First-principles data

Task: estimate the PBE0-D3(BJ)/SMD//B3LYP-D4 with no outer waters and a literature proton hydration energy result for the aqueous equilibrium [Ru(C3H3O4)(H2O)4]⁺ ⇌ [Ru(C3H2O4)(H2O)4] + H⁺ (ligand, in any protonation state: malonate) (remark: the same calculation in ωB97M-V/SMD missed its lab check; the method's mean absolute error on like measurements is 4.1 log units).
Answer: pKa at 25 °C 2.4

Q: What does ωB97M-V/SMD//B3LYP-D4 with no outer waters and a literature proton hydration energy give for the dissociation equilibrium [Hf(H₃SiO₄)(OH)(H₂O)₅]²⁺ ⇄ H⁺ + [Hf(H₃SiO₄)(OH)₂(H₂O)₃]⁺ + H₂O in aqueous medium (ligand, in any protonation state: silicate) (remark: this method missed its lab check; the method's mean absolute error on like measurements is 4.1 log units)?
A: The pKa at 25 °C is -4.0 and the standard Gibbs energy of reaction at 25 °C is -22.5 kJ/mol.

Task: estimate the LC-ωPBE-D3(BJ)/SMD//B3LYP-D4 with no outer waters and a literature proton hydration energy result for the acid ionization [Co(C₆H₅O₇)(H₂O)₃](aq) ⇌ H⁺(aq) + [Co(C₆H₄O₇)(H₂O)₃]⁻(aq) (ligand, in any protonation state: citrate) (remark: the same calculation in ωB97M-V/SMD missed its lab check; the method's mean absolute error on like measurements is 4.1 log units).
Answer: pKa at 25 °C 8.5

Q: What does ωB97M-V/SMD//B3LYP-D4 with no outer waters and a literature proton hydration energy give for [Au(C₆H₅N₃)(H₂O)]⁺(aq) = [Au(C₆H₄N₃)(H₂O)](aq) + H⁺(aq) (ligand, in any protonation state: benzotriazole) (remark: this method missed its lab check; the method's mean absolute error on like measurements is 4.1 log units)?
A: The pKa at 25 °C is 1.9 and the standard Gibbs energy of reaction at 25 °C is 11.1 kJ/mol.